Calculated properties

formula  functional  density of states within about 0.2 eV of the Fermi level [states/eV per atom]  mean Fermi velocity [10⁵ m/s]
NaCl-type aluminum arsenide  PBE  0.395  7.507